Calculated properties

Within r2SCAN+rVV10, NaGaTe2 (space group Pna21) is found to have a mass per unit volume of 4.61 g cm⁻³ and a cohesive energy of 2.97 eV atom⁻¹.